DFT results

Calculations on substitutional W on Si sites at the (131) twin boundary in C54 TiSi2 (1.37 solute atoms per nm², with a the shortest axis and c the longest) with r2SCAN yield a minimum W-Si internuclear distance of 2.43 Å, a minimum W-Ti internuclear distance of 2.71 Å, a Bader-analysis charge state of the tungsten solute (negative = electrons gained) of -0.11 e and an extra boundary-normal displacement of the grains compared with the clean boundary (positive = expansion) of 0.11 Å.